Simulation summary

At the rVV10 level, C4H20Cl6Ir2O6 (space group P-1) (-0.8% equibiaxial strain in (001)) (remark: doubtful) shows an effective mass of electrons of 3.52 m0.

At the r2SCAN meta-GGA level, CdZrN2 (space group P3m1) (on the lattice of ZnZrN2) shows an elastic tensor component C44 of -82.29 GPa.